Calculated properties

Formula; Theory; Remark; Enthalpy of activation at 298 K (doublet pathway, from separated reactants) [kJ mol⁻¹]
gas-phase abstraction Pt(MeCp)(CH3)3 + H → Pt(cyclo[C(CH2)CHCHCHCH])(CH3)3 + H2; PBE0-D3(BJ)//ωB97X-D3(BJ); the same calculation in ωB97M-V missed its lab check on activation energies; 12.5